Calculations on In5AlSb6 in R3, rhombohedral with SevenNet-0 (machine-learned potential) yield a K0 of 38 GPa. With PET-OMAD-S+D3(BJ) (machine-learned potential), we obtain for rock-salt BaTe (P = 1 GPa) a direction-averaged lattice contribution to the thermal conductivity at 300 K of 10.81 W/m-K and an orientation-averaged phonon thermal conductivity at 300 K for isotopically pure material of 11.04 W/m-K. With PET-MAD-S 1.6+D3(BJ) (machine-learned potential), we obtain for YClBr2 in C2/m, monoclinic (biaxially strained by +0.75% in the (001) plane) a volume of 34.2 Å3/atom. Calculations on HfZrTiTe6 in P3m1, trigonal with LDA yield a N(E) within ~0.2 eV of EF of 0.388 states/eV per atom. With PET-OMat-S (machine-learned potential), we obtain for Ca2N2H in C2/c a K0 of 53 GPa. With PET-OMat-S (machine-learned potential), we obtain for Sc3CuGa5 in P-62m, hexagonal a volume of 17.4 Å3/atom. Calculations on NiAgTe in F-43m, cubic with PBEsol+DMFT yield a calculated energy band gap of 0.00 eV. Calculations on TaMo4VC3 in P3m1 with PBEsol yield a resistivity ρ at 300 K of 15.1 μΩ-cm.